DFT results

VMoCoPt in Pmmm / DFT (r2SCAN) / ΔE_f: -0.24 eV per atom
RbCo₂Se₃ in Cmcm / DFT (r2SCAN) / ΔE_f: -0.60 eV per atom
Sc₃Pt₄ in R-3 / DFT (r2SCAN) / ΔE_f: -1.27 eV per atom
CsRb2SrBr5 in Immm / r2SCAN+rVV10 / ΔE_f: -2.10 eV per atom
Zr₃Cu₂Ga₄ in C2/m / DFT (r2SCAN) / ΔE_f: -0.56 eV per atom
CaFe₂(PO₄)₂(OH) in Pbam / r2SCAN+U / ΔE_f: -2.38 eV per atom
SnGeS₂ in Pmm2 / DFT (r2SCAN) / ΔE_f: -0.26 eV per atom
HfZr₂Co₂Pd₂As₄ in Pm / DFT (r2SCAN) / ΔE_f: -0.80 eV per atom
RhPt₂Cu in I4/mmm / DFT (r2SCAN) / ΔE_f: -0.09 eV per atom
MgMn3F8 in Pm-3m / r2SCAN+U / ΔE_f: -3.11 eV per atom
Y₁₂Pd₆Al in Im-3 / DFT (r2SCAN) / ΔE_f: -0.62 eV per atom
Er₃Ni₁₃B₂ in P6/mmm / DFT (r2SCAN) / ΔE_f: -0.44 eV per atom
Zr₂MnRu₅B₂ in P4/mbm / DFT (r2SCAN) / ΔE_f: -0.60 eV per atom
SrSe₃ in P2₁ / r2SCAN+rVV10 / ΔE_f: -1.10 eV per atom
δ-LiAlO₂ / DFT (r2SCAN) / ΔE_f: -2.94 eV per atom; vs experimental value: LiAlO2 (phase not stated): formation enthalpy = -1188.7 kJ/mol (298 K)
CuRhTeO₆ in P-31c / DFT (r2SCAN) / ΔE_f: -0.86 eV per atom